Computed values

## Ge<sub>4</sub>Hf<sub>2</sub>Nb<sub>3</sub> (#14)
DFT-r2SCAN results
DOS at the Fermi level: 0.34 per eV per atom

## CaGe<sub>2</sub>MgPt<sub>2</sub> (#164)
DFT-r2SCAN results
DOS at the Fermi level: 0.37 per eV per atom

## AgAu<sub>2</sub>Ba<sub>6</sub> (#58)
DFT-r2SCAN results
DOS at the Fermi level: 0.67 per eV per atom

## AlCa<sub>2</sub>Mg<sub>3</sub> (#166)
DFT-r2SCAN results
DOS at the Fermi level: 0.61 per eV per atom

## Bi<sub>4</sub>LaTh<sub>3</sub> (#65)
r2SCAN+rVV10 results
DOS at the Fermi level: 0.66 per eV per atom

## AgInY (#62)
DFT-r2SCAN results
DOS at the Fermi level: 0.45 per eV per atom

## CrRuO4 (I41md)
r2SCAN+U results
DOS at the Fermi level: 0.065 per eV per atom

## GaNi<sub>6</sub>V (#123)
DFT-r2SCAN results
DOS at the Fermi level: 0.19 per eV per atom